Computed values

One impact of a neutral 15 eV Ar atom on bare Si0.5Ge0.5(100)-p(2×2) with asymmetric dimers (incidence angle 0° from the normal, aiming point displaced 0.1 Å from the centre of the widest gap between the outermost atoms, closest approach of the incident line 0.51 Å to Ge 2.9 Å down and 1.52 Å to Ge 4.3 Å down from the top, substrate temperature 0 K, at the moment of largest force on the projectile) was studied in r2SCAN (remark: not checked against measurements; one trajectory, not a mean), where its potential energy relative to the slab at rest and the projectile at infinity equals 10.04 eV.

Within r²SCAN+rVV10 on r²SCAN geometries, one impact of a neutral 25 eV Ar atom on TiN(111), with a full layer of NH in the places of the next N (incident along the normal, on a line that passes 1.44 Å from H 1.0 Å above the top and 1.54 Å from H 1.0 Å above the top, slab at 0 K, at the moment of the greatest force on the projectile) (remark: not checked against measurements; one trajectory, not a mean) is found to have a potential energy relative to the slab at rest and the projectile at infinity of 16.71 eV.

Within r2SCAN, one impact of a neutral 5 eV Cl atom on clean Mo(110) (0 K slab, normal-incidence trajectory whose line lies 0.87 Å from one Mo at the top and 0.84 Å from another Mo 2.1 Å under the top, taken at the projectile's force maximum) (remark: not checked against measurements; one trajectory, not a mean) is found to have a potential energy relative to the slab at rest and the projectile at infinity of 1.50 eV.

Within r²SCAN+rVV10 on r²SCAN geometries, one impact of a neutral 25 eV Ar atom on β-Si3N4(0001) carrying 6.0 nm⁻² NH2 and 6.0 nm⁻² NH, NH2-to-F exchanged at 6.0 nm⁻² (incident along the surface normal, on a trajectory passing 0.14 Å from the H atom 0.7 Å above the top and 0.53 Å from the N atom 0.2 Å below the top, substrate at 0 K, at the moment of maximum force on the projectile) (remark: not checked against measurements; one trajectory, not a mean) is found to have a potential energy relative to the slab at rest and the projectile at infinity of 11.43 eV.

One impact of a neutral 15 eV Ar atom on bare amorphous InGaZnO4 (incident along the normal, on a line that passes 0.86 Å from O 2.0 Å below the top and 1.02 Å from Zn 2.0 Å below the top, slab at 0 K, at the moment of the greatest force on the projectile) was studied in PBEsol on r²SCAN geometries (remark: not checked against measurements; one trajectory, not a mean; a learned potential made the glass), where its potential energy relative to the slab at rest and the projectile at infinity equals 8.70 eV.

Within r²SCAN+rVV10 on r²SCAN geometries, one impact of a neutral 25 eV Kr atom on initially adsorbate-free p(2×2) asymmetric-dimer Si(100) slab with Cl added at an areal density of 10.2 nm⁻² (polar angle 0°, aim 0.1 Å from highest Si, trajectory clearing Cl at 1.0 Å above the top by 1.85 Å and Si at the top by 0.10 Å, T_slab = 0 K, at F_max on the projectile) (remark: not checked against measurements; one trajectory, not a mean) is found to have a potential energy relative to the slab at rest and the projectile at infinity of 11.89 eV.

One impact of a neutral 25 eV Ar atom on hydroxylated monoclinic HfO2(001), with 7.6 bridging OH per nm², after adding 7.6 HF per nm² (incident along the surface normal, on a trajectory passing 1.80 Å from the H atom 0.1 Å above the top and 0.96 Å from the F atom 0.9 Å below the top, substrate at 0 K, at the moment of maximum force on the projectile) was studied in PBEsol on r²SCAN geometries (remark: not checked against measurements; one trajectory, not a mean), where its potential energy relative to the slab at rest and the projectile at infinity equals 8.53 eV.

One impact of a neutral 25 eV Ar atom on bare Al(100) (incident along the normal, on a line that passes 1.06 Å from Al at the top and 1.96 Å from Al at the top, slab at 0 K, at the moment of the greatest force on the projectile) was studied in r²SCAN+rVV10 on r²SCAN geometries (remark: not checked against measurements; one trajectory, not a mean), where its potential energy relative to the slab at rest and the projectile at infinity equals 8.75 eV.